Calculated properties

Calculations on LaAsS3 [Pna21] with r2SCAN yield a modulus of rigidity of 20 GPa and an elastic modulus (E) of 53 GPa.